Computed values

Formula; Case; Method; Remark; Result
Mn at the Σ5 (310)[001] symmetric tilt grain boundary in fcc Cu; substituting for Cu, 4.95 solute atoms per nm²; PBEsol + Landauer transport; "the same calculation in r2SCAN missed its lab check on pure metals' clean boundaries; the functionals differ widely on the added resistance; what a magnetic solute adds depends strongly on the functional; may not be converged"; "change in specific resistance relative to the clean grain boundary 0.095 fΩ m²; area-specific resistance 0.246 fΩ m²; average electron reflection coefficient 22.0 %; G/A (Landauer) 0.8944 ×10¹⁵ S/m²"
Ti in bcc Mo (at the Σ7 (321)[-111] STGB); substitutional at Mo site, 2.69 solute atoms/nm²; r2SCAN + Landauer transport; "this method missed its lab check on pure metals' clean boundaries; the solute hardly binds there; the solute's site lies off the boundary plane; may not be converged"; "change in specific resistance relative to the clean grain boundary 0.103 fΩ m²; area-specific resistance 0.870 fΩ m²; average electron reflection coefficient 50.9 %; G/A (Landauer) 0.5849 ×10¹⁵ S/m²"
P substituting for Ni at the Σ5 (210)[001] symmetric tilt grain boundary in CsCl-type NiAl; 2.73 solute atoms per nm²; r2SCAN + Landauer transport; "this method missed its lab check on pure metals' clean boundaries; may not be converged"; "change in specific resistance relative to the clean grain boundary 0.383 fΩ m²; area-specific resistance 1.20 fΩ m²; average electron reflection coefficient 55.0 %; G/A (Landauer) 0.4581 ×10¹⁵ S/m²"
Si on the Sc site at the Σ5 (310)[001] symmetric tilt grain boundary of L1_2 Al3Sc; areal solute density 0.95 atoms/nm²; LAK + Landauer transport; "the same calculation in r2SCAN missed its lab check on pure metals' clean boundaries; may not be converged"; "change in specific resistance relative to the clean grain boundary 0.1 fΩ m²; area-specific resistance 1.91 fΩ m²; average electron reflection coefficient 52.4 %; G/A (Landauer) 0.2747 ×10¹⁵ S/m²"
Mo substitutionals on Ti sites at the (011) TB in C54 TiSi2; 0.88 nm⁻² solute, setting a < b < c; PBEsol + Landauer transport; "the same calculation in r2SCAN missed its lab check on pure metals' clean boundaries; the solute hardly binds there; the solute's site lies off the boundary plane; may not be converged"; "change in specific resistance relative to the clean grain boundary 0.153 fΩ m²; area-specific resistance 0.937 fΩ m²; average electron reflection coefficient 36.4 %; G/A (Landauer) 0.3888 ×10¹⁵ S/m²"
Co at the Σ11 (113)[1-10] symmetric tilt grain boundary in fcc Ir; substitutional at Ir site, 1.17 solute atoms/nm²; r2SCAN + Landauer transport; "this method missed its lab check on pure metals' clean boundaries; what a magnetic solute adds depends strongly on the functional; may not be converged"; "change in specific resistance relative to the clean grain boundary 0.044 fΩ m²; area-specific resistance 0.328 fΩ m²; average electron reflection coefficient 40.1 %; G/A (Landauer) 1.221 ×10¹⁵ S/m²"
S at the Σ3(112)[1-10] symmetric tilt GB in fcc Rh; interstitial segregant, 1.41 atoms/nm² of boundary; LAK + Landauer transport; "the same calculation in r2SCAN missed its lab check on pure metals' clean boundaries; may not be converged"; "change in specific resistance relative to the clean grain boundary 0.002 fΩ m²; area-specific resistance 0.349 fΩ m²; average electron reflection coefficient 44.9 %; G/A (Landauer) 1.287 ×10¹⁵ S/m²"
interstitial F at the (10 -6 -4 1)/(8 -6 -2 -9) asymmetric grain boundary (70°) of hcp Ru; site at rank 42 of 79 in descending stability according to a machine-learned interatomic potential, solute atoms per area 0.99 nm⁻²; PBEsol + Landauer transport; "the same calculation in r2SCAN missed its lab check on pure metals' clean boundaries; it moved off that site as it relaxed"; "change in specific resistance relative to the clean grain boundary 0.152 fΩ m²; area-specific resistance 0.914 fΩ m²; mean electron reflectivity seen from the (10 -6 -4 1) grain 56.3 %; mean electron reflectivity seen from the (8 -6 -2 -9) grain 61.6 %; G/A (Landauer) 0.6448 ×10¹⁵ S/m²"
Co_Al at the Σ5(310)[001] STGB in RuAl (CsCl structure); areal solute density 1.18 atoms/nm²; r2SCAN + Landauer transport; "this method missed its lab check on pure metals' clean boundaries; the functionals differ widely on the added resistance; what a magnetic solute adds depends strongly on the functional; may not be converged"; "change in specific resistance relative to the clean grain boundary 0.14 fΩ m²; area-specific resistance 2.53 fΩ m²; average electron reflection coefficient 76.8 %; G/A (Landauer) 0.3032 ×10¹⁵ S/m²"
substitutional Mn on Al sites at the θ-CuAl2 (101)[010] symmetric tilt boundary; areal solute density 4.34 atoms/nm²; r2SCAN + Landauer transport; "this method missed its lab check on pure metals' clean boundaries; a lower structure of the clean boundary exists; what a magnetic solute adds depends strongly on the functional; may not be converged"; "change in specific resistance relative to the clean grain boundary 0.276 fΩ m²; area-specific resistance 0.944 fΩ m²; average electron reflection coefficient 48.0 %; G/A (Landauer) 0.5082 ×10¹⁵ S/m²"
B at the Σ3 STGB (boundary plane (111), tilt axis [1-10]) in bcc W; interstitial segregant, 5.75 atoms/nm² of boundary; PBEsol with spin–orbit coupling + Landauer transport; "the same calculation in r2SCAN missed its lab check on pure metals' clean boundaries; may not be converged"; "change in specific resistance relative to the clean grain boundary 0.37 fΩ m²; area-specific resistance 1.81 fΩ m²; average electron reflection coefficient 59.0 %; G/A (Landauer) 0.3253 ×10¹⁵ S/m²"
interstitial N at the (101) twin boundary in MnP-type NiSi; 1.98 solute atoms per nm²; LAK + Landauer transport; "the same calculation in r2SCAN missed its lab check on pure metals' clean boundaries; a lower structure may exist; may not be converged"; "change in specific resistance relative to the clean grain boundary 1.17 fΩ m²; area-specific resistance 2.93 fΩ m²; average electron reflection coefficient 64.5 %; G/A (Landauer) 0.2202 ×10¹⁵ S/m²"